dissociative ionization of gas-phase NbF5 by electron impact to give NbF4⁺ + F + 2e⁻ by PBE0-D3(BJ)//ωB97X-D3(BJ) (remark: not checked against measurements) → thermochemical threshold energy at 0 K 13.37 eV
the gas-phase ion-pair formation e⁻ + GaMe2 → GaMe⁺ + CH3⁻ + e⁻ by CCSD(T)//ωB97X-D3(BJ) (remark: not checked against measurements) → thermochemical threshold energy at 0 K 9.19 eV
the gas-phase dissociative ionization e⁻ + SiH2(NEtMe) → SiH2⁺ + NEtMe + 2 e⁻ by r2SCAN-D4//ωB97X-D3(BJ) (remark: not checked against measurements) → thermochemical threshold energy at 0 K 11.93 eV
gas-phase dissociative ionization e⁻ + Ir(dmae) → Ir⁺ + dmae + 2 e⁻, dmae: 2-dimethylaminoethoxo by B2GP-PLYP-D3(BJ)//ωB97X-D3(BJ) (remark: not checked against measurements; a ground state's spin is unsure) → thermochemical threshold energy at 0 K 12.46 eV
gas-phase dissociative ionization e⁻ + Ti(SMe)4 → Ti(SMe)3⁺ + SMe + 2 e⁻ by B2GP-PLYP-D3(BJ)//ωB97X-D3(BJ) (remark: not checked against measurements) → thermochemical threshold energy at 0 K 9.94 eV
dissociative (e,2e) reaction of gas-phase Ta(CF3)F4 leading to atomic F and rearranged Ta(CF3)F3⁺ by ωB97M-V//ωB97X-D3(BJ) (remark: not checked against measurements) → thermochemical threshold energy at 0 K 12.64 eV
appearance of O⁺ from gaseous IrOCl under electron impact (co-products: IrCl + 2 e⁻) by PBE0-D3(BJ)//ωB97X-D3(BJ) (remark: not checked against measurements) → thermochemical threshold energy at 0 K 18.90 eV
gas-phase dissociative ionization e⁻ + Hacac → acac⁺ (rearranged) + H + 2 e⁻, parent molecule: acetylacetone (enol), acac: the neutral radical of the acetylacetonato ligand by CCSD(T)//ωB97X-D3(BJ) → thermochemical threshold energy at 0 K 12.42 eV
electron-impact fragmentation of AlH(SiH3) gas into the cation Al(SiH3)⁺ and the atomic anion H⁻ by PBE0-D3(BJ)//ωB97X-D3(BJ) (remark: not checked against measurements) → thermochemical threshold energy at 0 K 8.92 eV
gas-phase ion-pair formation e⁻ + GaMe(Me-amd) → Ga(Me-amd)⁺ + CH3⁻ + e⁻, Me-amd: N,N'-dimethylacetamidinato by PBE0-D3(BJ)//ωB97X-D3(BJ) (remark: not checked against measurements) → thermochemical threshold energy at 0 K 8.59 eV
gas-phase dissociative electron attachment e⁻ + TiF4(NHMe2) → TiF3(NHMe2) + F⁻ by PBE0-D3(BJ)//ωB97X-D3(BJ) (remark: not checked against measurements) → thermochemical threshold energy at 0 K 2.10 eV
electron-impact fragmentation of ZrFCl2 gas into the cation ZrFCl⁺ and the atomic anion Cl⁻ by r2SCAN-D4//ωB97X-D3(BJ) (remark: not checked against measurements) → thermochemical threshold energy at 0 K 8.98 eV
the gas-phase dissociative electron attachment e⁻ + SeCl(NHMe) → Se(NHMe) + Cl⁻ by ωB97M-V//ωB97X-D3(BJ) (remark: not checked against measurements) → thermochemical threshold energy at 0 K -1.02 eV
the gas-phase ion-pair formation e⁻ + SiMe4 → SiMe3⁺ + CH3⁻ + e⁻ by r2SCAN-D4//ωB97X-D3(BJ) (remark: not checked against measurements) → thermochemical threshold energy at 0 K 10.05 eV
reaction CHF2CF2CH2F(g) + e⁻ → CH2FCF2(g) + CHF2⁻(g), parent molecule: 1,1,2,2,3-pentafluoropropane by r2SCAN-D4//ωB97X-D3(BJ) (remark: not checked against measurements) → thermochemical threshold energy at 0 K 3.10 eV
gas-phase ion-pair formation e⁻ + SbCl2(OMe) → SbCl2⁻ + OCH3⁺ (rearranged) + e⁻ by B2GP-PLYP-D3(BJ)//ωB97X-D3(BJ) (remark: not checked against measurements; a ground state's spin is unsure) → thermochemical threshold energy at 0 K 8.50 eV
gas-phase dissociative electron attachment e⁻ + 4-MeOC6H4NH2 → C6H6NO⁻ (SMILES Nc1ccc([O])cc1) + CH3, parent molecule: 4-methoxyaniline by ωB97M-V//ωB97X-D3(BJ) (remark: not checked against measurements) → thermochemical threshold energy at 0 K 0.75 eV
gas-phase dissociative ionization e⁻ + Me-amd → CH3NCCH3 + NMe⁺ (rearranged) + 2 e⁻, parent molecule: the neutral radical of the N,N'-dimethylacetamidinato ligand by B2GP-PLYP-D3(BJ)//ωB97X-D3(BJ) (remark: not checked against measurements) → thermochemical threshold energy at 0 K 10.86 eV
gas-phase dissociative ionization e⁻ + SiPh(OMe) → Si(OMe) + Ph⁺ + 2 e⁻ by PBE0-D3(BJ)//ωB97X-D3(BJ) (remark: not checked against measurements) → thermochemical threshold energy at 0 K 11.82 eV
the gas-phase dissociative ionization e⁻ + CF2=CFCH=CH2 → CH2CCFCF2⁺ + H + 2 e⁻, parent molecule: 1,1,2-trifluoro-1,3-butadiene by B2GP-PLYP-D3(BJ)//ωB97X-D3(BJ) (remark: this method's mean absolute error is over its lab check's limit) → thermochemical threshold energy at 0 K 11.91 eV
dissociative ionization of gas-phase TaF3(NH2) by electron impact to give TaF2(NH2)⁺ + F + 2e⁻ by CCSD(T)//ωB97X-D3(BJ) (remark: not checked against measurements) → thermochemical threshold energy at 0 K 12.87 eV
gas-phase dissociative attachment (e + Mg(O2CH)2 → O2CH + Mg(O2CH)⁻) by ωB97M-V//ωB97X-D3(BJ) (remark: not checked against measurements) → thermochemical threshold energy at 0 K 4.62 eV
gas-phase DEA reaction WF5(SH) + e⁻ → WF4(SH)⁻ + F by B2GP-PLYP-D3(BJ)//ωB97X-D3(BJ) (remark: not checked against measurements; a ground state's spin is unsure) → thermochemical threshold energy at 0 K 2.30 eV
gas-phase dissociative ionization e⁻ + SiF3(SMe) → SiF2(SMe)⁺ + F + 2 e⁻ by PBE0-D3(BJ)//ωB97X-D3(BJ) (remark: not checked against measurements) → thermochemical threshold energy at 0 K 14.20 eV